DFT results

[transition-state theory on r²SCAN+rVV10] clean TiN (100) facet, reaction RuCp2 → C10H9Ru* + H* (by C-H scission, with the H going to the surface's N; RuCp2 = bis(cyclopentadienyl)ruthenium) at a full inhibitor layer of pyridine (bound by pyridine → C5H4N* + ½ H2; 4.5 per nm²), lateral cell area 1.78 nm², under 10 Pa of gas (remark: not checked against measurements; from a constrained structure, not a true saddle; the final products' energy is unknown; with estimated vibrations): log10 of the net rate per site in s⁻¹ at 150 °C, ignoring competing reactions = -39.1, log10 of the net rate per site in s⁻¹ at 250 °C, ignoring competing reactions = -31.6, log10 of the net rate per site in s⁻¹ at 350 °C, ignoring competing reactions = -26.4
[r²SCAN ΔSCF] amorphous In-Ga-Zn oxide (In:Ga:Zn = 4:2:3), In atom (with a share of the trapped electrons; neighbours O at 2.18, 2.21 and 2.21 Å; nearest metal Zn at 2.65 Å; 3.98 Å from the defect) at an O vacancy holding one H (charge -1; as H on metal; the missing O was bonded to 2 In and 2 Zn; nearest metals Zn at 1.8 Å, Zn at 1.9 Å, In at 2.1 Å, In at 2.5 Å and Zn at 3.6 Å) (remark: not checked against measurements; a learned potential made the glass; it may ionize in a larger cell; metals trap two of the electrons, and in HSE06 such forms are almost never as stable as charge +1; without the cell's charged background, about 0.2 eV higher per unit of positive charge): In 3d chemical shift in binding energy, referenced to the average of all In sites in the defect-free film = -0.33 eV
[r²SCAN-D4//ωB97X-D3(BJ)] gaseous Nb(OH), name: hydroxoniobium (remark: the triplet is spin-contaminated, so the true gap may differ much): electronic energy of the S = 1 state relative to the S = 2 state = 0.78 eV
[HSE06] wurtzite ZnO with Hf on 4.17% of the cation sites and compensating vacancies on 4.17% of the cation sites, stress-free, one quasi-random Zn44Hf2O48 cell (remark: not checked against measurements): kt2 (electromechanical coupling) = 3.7 %
[rev-vdW-DF2] CHCHCHCHCHCH adsorbed on Cu(111) (remark: this method missed its lab check): energy of formation from CH4(g) and H2(g) = 7.75 eV
[r²SCAN with spin–orbit coupling + Boltzmann transport with a constant mean free path] A15 Nb3Ga in Pm-3n, after r2SCAN structural relaxation (remark: the same calculation in r2SCAN missed its lab check; the lattice has imaginary phonons at 295 K in one or more functionals; the mean Hall coefficient's sign depends on the scattering that is assumed): ordinary Hall effect (OHE) coefficient at 295 K (weak field, negative for electrons) = -0.904 ×10⁻¹⁰ m³/C
[r²SCAN] InP in F-43m, (001)[100] shear loading, all other σij = 0 (remark: past the peak, where the crystal may have given way): E_strain at shear strain γ = 30.6% = 429.6 meV per atom
[ωB97M-V//ωB97X-D3(BJ)] gaseous C6H4Cl (SMILES Clc1[c]cccc1) (remark: not checked against measurements): adiabatic electron affinity Eea = 1.78 eV
[HSE06 on r²SCAN geometries] amorphous multicomponent oxide with In, Ga and Zn cations in a mole ratio of 1:1:4, Zn atom (with a share of the trapped electrons; neighbours O at 1.93 and 2.03 Å; nearest metal Zn at 2.42 Å; 1.53 Å from the defect) at an O vacancy (charge 0; the missing O was bonded to 1 In and 3 Zn; nearest metals Zn at 1.5 Å, Zn at 1.7 Å, Zn at 1.8 Å, In at 2.3 Å and Zn at 3.3 Å) (remark: such values missed their lab check; a learned potential made the glass): ⁶⁷Zn quadrupole coupling C_Q (eQV_zz/h) = 40.2 MHz, η (EFG) = 0.57
[r²SCAN] monoclinic HfO2 in P21/c, Sn on Hf's site next to interstitial H, charge -1, C1 symmetry, local vibrational mode: the highest of 3: mode kinetic energy fraction on the defect H = 0.97
[r²SCAN with HSE06 band edges] InAl7N8 in Cm, H dopant on a N site, ordered alloy, Wyckoff 4b, NN: 3 Al + 1 In, d_avg = 1.92 Å: 0–0 transition energy for hole capture starting from charge state 0 = 2.51 eV, relaxation energy E_rel (hole capture, initial charge 0) = 0.95 eV, mean phonon energy ħω for hole capture at q = 0 = 80 meV, lower bound to the Huang-Rhys S factor for hole capture at a centre in charge state 0 = 11.9, classical energy barrier for hole capture by multiphonon emission at charge 0 = 0.64 eV, luminescence band width at 300 K for capture of a hole by the defect with charge 0 = 0.68 eV
[HSE06 on r²SCAN geometries] amorphous In-Zn oxide (In:Zn = 2:1), O atom (bonded to 4 In; 3.16 Å from the defect) at an O vacancy holding one H (charge +1; as H on metal; the missing O was bonded to 3 In; nearest metals In at 2.0 Å, In at 2.1 Å, In at 2.8 Å, In at 3.3 Å and In at 3.7 Å) (remark: such values missed their lab check; a learned potential made the glass): NQCC C_Q for ¹⁷O = -2.30 MHz
[optB88-vdW//rev-vdW-DF2] Mo3Al in Pm-3n, (100) slab, outer planes as cut: Mo/AlMo2/Mo/AlMo2 at depths of 0.0/1.2/2.5/3.7 Å (remark: not checked against measurements): surface formation energy (at mid-range chemical potentials) = 3.07 J/m^2
[PBEsol ΔSCF on r²SCAN+rVV10 geometries] CoSi2(111) without adsorbates, its outer trilayer consisting of one Co plane between two Si planes, Si atom (bonded to 3 C and N) of intact adsorbed SiMe3(NMe2), at a coverage of 0.91/nm² (remark: not checked against measurements; the hole is probably overscreened in this small cell): core-level Si 2p3/2 binding-energy shift (relative to Si bonded to N and 3 C in gaseous SiMe3(NMe2), after adding the adsorbate-free surface's work function) = 0.54 eV
[PBE0-D3(BJ)//ωB97X-D3(BJ)] gas-phase dissociation GaF3(PMe3) → GaF2(PMe3) + F (remark: not checked against measurements): BDE at 0 K = 5.48 eV
[RPBE] β-NiAl, missing Al atom (remark: not checked against measurements): principal value of the isotropic elastic dipole tensor, P (positive = expansive) = -5.2 eV
[transition-state theory on rev-vdW-DF2 on r²SCAN+rVV10 geometries] fluorosilicate glass (SiOF) with 7% F (modelled as Si36F8O68), one NH3 molecule (remark: not checked against measurements; the glass is a bond-switching model; uncertain by an order of magnitude or more; a real film may be far more permeable; in some cells a lower path may be missing): common logarithm of the infinite-dilution permeability in mol m⁻¹ s⁻¹ Pa⁻¹ at T = 200 °C (median of 5 supercells) = -19.5, common logarithm of the infinite-dilution permeability in mol m⁻¹ s⁻¹ Pa⁻¹ at T = 400 °C (median of 5 supercells) = -18.4, common logarithm of the infinite-dilution permeability in mol m⁻¹ s⁻¹ Pa⁻¹ at T = 900 °C (median of 5 supercells) = -17.1
[rev-vdW-DF2] elementary step cyclo[CH2CH2CH2CH2CH2]* ⟶ cyclo[CH2CH2CH2CH2CH]* + H* on the Si-terminated (111) facet of TiSi2 in the C54 structure (remark: not checked against measurements): ΔrE for separately adsorbed species = 0.07 eV
[r²SCAN+rVV10] amorphous La2Si2O7, reaction Si-O + H2O → Si-OH + H-O of one molecule with one Si-O bond, at the bond with the lowest transition state found (remark: barely checked against measurements; a learned potential made the glass; probably about 0.2 eV too low, to judge by coupled cluster on molecules; the search is unsure in glasses with a metal; the attacked bond doesn't fully break; includes the molecule's move from another atom, where it may react more easily): energy barrier relative to the most stable pre-reaction complex at the bond = 0.49 eV
[ωB97M-V//ωB97X-D3(BJ)] complex of AlHF2 with AlH2F formed when AlF3 and AlH3 exchange ligands in the gas phase, multiplicity = 1 (remark: not checked against measurements): ΔH(298 K) relative to separated reactants = -208.8 kJ mol⁻¹
[LAK] Zr5Ge3 in P63/mcm, after r2SCAN structural relaxation: resistivity–mean free path product for transport along a, constant-λ approximation = 33.2 ×10⁻¹⁶ Ω m², ρλ along the c axis at constant λ = 18.3 ×10⁻¹⁶ Ω m², ρ0λ from the directionally averaged conductivity in the constant-mean-free-path approximation = 26.1 ×10⁻¹⁶ Ω m²
[HSE06] a regular O atom near the interface of amorphous Al2O3 on amorphous InGaZnO4, 2.5 Å into the amorphous InGaZnO4 from interface 2, total charge +1, reaction: O-H → H on another O, sought towards the channel's middle (remark: one path at one site in one model; not checked against measurements): forward reaction barrier = 0.13 eV, activation energy for the reverse reaction, Ea,r = 0.59 eV, reaction energy = -0.46 eV
[ωB97X-D3(BJ)] the gas-phase reaction MoH2Cp2 + Si(OH)(NH2)3 → MoH2(OSi(NH2)3)Cp + CpH, second reactant: a molecular model of a silanol on nitride; surface modeled: silicon nitride: 298 K reaction entropy at 1 bar = 13.4 J/(mol K), ΔZPE of reaction = -6.1 kJ mol⁻¹
[ωB97M-V/SMD//B3LYP-D4 with no outer waters] aqueous-phase [Sr(C2H6O7P2)(H2O)5], square antiprismatic, singlet, ligand bound by 1 alcohol OH and 2 phosphoryl O, protonated at coordinated alcohol O and phosphoryl O ×2; ligand, in any protonation state: 1-hydroxyethane-1,1-diphosphonate: Wiberg bond order from Sr to the ligand's phosphoryl O = 0.06, Wiberg bond order from Sr to the ligand's alcohol OH = 0.04, strontium–water Wiberg bond order (WBO) = 0.05